Calculated properties

According to ωB97M-V//ωB97X-D3(BJ), gaseous B(vinyl)Cl (name: chloro(vinyl)boron) (remark: not checked against measurements; a ground state's spin is unsure) has an adiabatic EA of 0.81 eV.

At the PBE0-D3(BJ)//ωB97X-D3(BJ) level, gaseous C2F4 (name: tetrafluoroethylene) (remark: this method's mean absolute error is over its lab check's limit; the ion is at best metastable) shows an adiabatic EA of -0.05 eV.

At the PBE0-D3(BJ)//ωB97X-D3(BJ) level, gaseous HfCpF3 (name: (cyclopentadienyl)trifluorohafnium) (remark: not checked against measurements; the ion is at best metastable; a dipole-bound anion wouldn't show in this basis) shows an adiabatic EA of -0.11 eV.

According to CCSD(T)//ωB97X-D3(BJ), gaseous TaCl3Br (name: bromotrichlorotantalum) (remark: not checked against measurements; a ground state's spin is unsure) has an adiabatic EA of 1.91 eV and an anion VDE of 2.25 eV.

At the PBE0-D3(BJ)//ωB97X-D3(BJ) level, gaseous (SiF3)2O (name: hexafluorodisiloxane) (remark: this method's mean absolute error is over its lab check's limit; the ion is at best metastable) shows an adiabatic EA of 0.08 eV.

According to PBE0-D3(BJ)//ωB97X-D3(BJ), gaseous TeF (name: tellurium monofluoride) (remark: this method's mean absolute error is over its lab check's limit) has an adiabatic EA of 2.09 eV.

According to r²SCAN-D4//ωB97X-D3(BJ), gaseous GaMe3(OH2) (name: aquatrimethylgallium) (remark: not checked against measurements; the ion is at best metastable; a dipole-bound anion wouldn't show in this basis) has an adiabatic electron affinity (AEA) with the anion as a loose complex of fragments of -0.03 eV.

According to ωB97M-V//ωB97X-D3(BJ), gaseous PH2(SMe) (name: (methanethiolato)phosphine) (remark: not checked against measurements; the ion is at best metastable) has an adiabatic EA of -0.23 eV and an anion VDE of 1.20 eV.

At the ωB97M-V//ωB97X-D3(BJ) level, gaseous RuMe(CO) (name: carbonyl(methyl)ruthenium) (remark: not checked against measurements; a ground state's spin is unsure) shows an adiabatic EA of 1.13 eV and an anion VDE of 1.93 eV.

According to CCSD(T)//ωB97X-D3(BJ), gaseous AsH2(NMe2) (name: (dimethylamino)arsine) (remark: not checked against measurements; the ion is at best metastable) has an adiabatic EA of -0.72 eV and an anion VDE of 0.29 eV.

According to ωB97M-V//ωB97X-D3(BJ), gaseous C6H6O2P (SMILES O=[P](O)c1ccccc1) (remark: not checked against measurements) has an adiabatic EA of 2.17 eV.

According to ωB97M-V//ωB97X-D3(BJ), gaseous NbEtCl3 (name: trichloro(ethyl)niobium) (remark: not checked against measurements) has an adiabatic EA of 2.12 eV.